Computed values

Calculations on a nearest-neighbor Ca_Hf–Ti_Hf pair in m-HfO2 (in its lowest form at each charge) with r2SCAN (remark: the pair may not be bound; the supercell may bias an open shell's anisotropy; not checked against measurements) yield a linear strain dependence of the formation energy under in-plane biaxial tension on (001), defect charge -3, Fermi level pinned at the valence band edge of -209 meV/% and a strain derivative of the defect formation energy under uniaxial tension along [100], charge state -3, Fermi level at the VBM of -166 meV/%.
Calculations on Mg on Al's site next to Mg on Al's site in α-Al2O3 [R-3c] (in its lowest form at each charge) with HSE06 (remark: the supercell may bias an open shell's anisotropy; not checked against measurements) yield a linear strain dependence of the formation energy under in-plane biaxial tension on (001), defect charge -1, Fermi level pinned at the valence band edge of -337 meV/%, a lowest slope of formation energy vs. tensile strain among defect orientations, uniaxial stress along [100], charge -1, Fermi level at the valence band maximum of -134 meV/% and an upper limit over orientations of the formation energy vs. tensile strain slope, uniaxial stress along [100], charge -1, Fermi energy at the valence band edge of -101 meV/%.
With HSE06, we obtain for Re on Sn's site in rutile SnO2 [P42/mnm] (in its lowest form at each charge) (remark: the supercell may bias an open shell's anisotropy; not checked against measurements) a linear strain dependence of the formation energy under in-plane biaxial tension on (001), defect charge +1, Fermi level pinned at the valence band edge of 81 meV/% and a strain derivative of the defect formation energy under uniaxial tension along [100], charge state +1, Fermi level at the VBM of 17 meV/%.